Computed values

crystal & space group & system & theory & remark & result & expt. \\
\hline
Zn$_{4}$As$_{2}$Se & Cmcm & - & PBE0 & - & calculated widest DOS gap near the Fermi level E$_{F}$ 1.655 eV; calculated HOMO-LUMO gap 1.655 eV & - \\
AgRbO$_{2}$(100) & C2/c & d$_{slab}$ = 16.3 Å & DFT (PBEsol) & - & ionization potential (IP) 5.1 eV & - \\
Ag3Cu3P2S8 & P1 & Hg substituting for Cu (site 2 of 3), 1 in 6 & SCAN+rVV10 & - & net magnetic moment of the simulation cell (spin only) 0.972 Bohr magnetons; maximum local spin moment 0.240 Bohr magnetons & - \\
NiVGe & Pnma & - & r2SCAN meta-GGA & - & mean atomic volume 13 Å³ per atom & - \\
Pd$_{3}$Co$_{11}$ & P3m1 & Zn-on-Co substitution (site 9 of 11), 9.09% Zn doping & DFT (PBEsol) & - & cell parameter a 2.565 angstrom; lattice constant c 28.55 angstrom; ⟨d$_{NN}$⟩ (dopant site, 12-fold coordination) 2.586 angstrom; ΔV$_{atom}$/V$_{atom}$ 1.472 % & - \\
Y3Sc2Sb3 & P63/mcm & - & r2SCAN meta-GGA & - & electronic DOS in a window of about ±0.4 eV centered on the Fermi energy 0.769 states/eV per atom & - \\
CaCo2Si2 & I4/mmm & (100) surface, 11.5 Å film & r2SCAN meta-GGA & - & vacuum work function 4.1 eV & - \\
La3IrPt2 & C2/m & Zn substituting for Pt (site 1 of 2), 1 in 12 & DFT (PBEsol) & - & electronic DOS in a window of about ±0.4 eV centered on the Fermi energy 0.622 states/eV per atom & - \\
Y$_{8}$GeTe$_{3}$Se$_{3}$ & R$\bar{3}$m & S-on-Te substitution, 1 out of 6 & MACE-MPA-0 (machine-learned potential) & - & substitution energy E$_{sub}$ -1.1 eV & - \\
BiNa$_{3}$O$_{4}$(110) & P2/c & d$_{slab}$ = 8.5 Å & DFT-LDA & doubtful: the cell's symmetry or starting geometry may have kept it from a lower structure & ionization potential (IP) 4.6 eV & - \\
Nd$_{2}$LiO$_{3}$H(010) & Immm & d$_{slab}$ = 3.6 Å & DFT (PBEsol) & - & EA 2.7 eV & - \\
PtHfSi & Pnma & As-on-Si substitution, 1 out of 8 & DFT (PBEsol) & - & substitution energy E$_{sub}$ 0.9 eV & - \\
MoTiSi$_{4}$(001) & C2/m & d$_{slab}$ = 21.2 Å & DFT (PBEsol) & - & specific surface energy 1.4 J/m² & - \\
LaMg$_{2}$As$_{2}$(10$\bar{1}$1) & P$\bar{3}$m1 & d$_{slab}$ = 10.0 Å & DFT (PBEsol) & - & vacuum work function 4.3 eV & - \\
SrO2 & Pnma & - & SevenNet-0 (machine-learned potential) & - & ΔE$_{f}$ -1.9 eV per atom & SrO2 (I4/mmm): formation enthalpy = -153.6 kcal/mol (298 K) \\
Zr3SiO & Cmcm & - & DFT (PBEsol) & - & calculated band-gap energy 0.0 eV & - \\
2H-tungsten(IV) sulfide & P6$_{3}$/mmc & Sn-on-S substitution, 1 out of 16 & DFT-LDA & doubtful: it includes the strain energy of another functional's geometry & substitution energy E$_{sub}$ 3.5 eV & - \\
USbTe & P4/nmm & neutral vacant Te site, calculated in a cell of 24 atoms & DFT (PBEsol) & - & avg. 1NN radial relaxation around the defect (+ outward, − inward) 0.022 angstrom; maximum host-atom displacement 0.041 angstrom & - \\
CuAuLaCa & F$\bar{4}$3m & Y-on-Ca substitution, 1 out of 8 & DFT (PBEsol) & - & cell parameter a 7.201 angstrom; ⟨d$_{NN}$⟩ (dopant site, 8-fold coordination) 3.005 angstrom; ΔV$_{atom}$/V$_{atom}$ 0.171 % & - \\
Ba$_{2}$N$_{2}$At(010) & C2/c & d$_{slab}$ = 6.6 Å & HISS & - & electronic DOS in a window of about ±0.2 eV centered on the Fermi energy 0.264 states/eV per atom & - \\
AlIn$_{5}$As$_{3}$Sb$_{3}$ & Amm2 & - & DFT (PBEsol) & without LO-TO splitting & ω$_{max}$(Γ) 196 cm-1 & - \\
PdCa$_{2}$ & P$\bar{6}$2m & - & PET-OMat-S (machine-learned potential) & - & mean atomic volume 28 Å³ per atom & - \\
Si2GeSn & R-3m & - & HISS & - & electronic DOS in a window of about ±0.4 eV centered on the Fermi energy 0.011 states/eV per atom & - \\
corundum-type divanadium trioxide & - & Cd-on-vanadium substitution, 1 out of 16 & r2SCAN meta-GGA & - & cell parameter a 5.016 angstrom; lattice constant c 13.97 angstrom; ⟨d$_{NN}$⟩ (dopant site, 6-fold coordination) 2.261 angstrom; ΔV$_{atom}$/V$_{atom}$ 1.431 % & - \\